First-principles data

[r²SCAN+rVV10] a (001) superlattice of rutile TiO2 and GeO2, 1 and 1 cation planes in turn, stress-free (remark: not checked against measurements): energy with respect to 0.5 rutile TiO₂ + 0.5 rutile GeO₂ = 23.0 meV per formula unit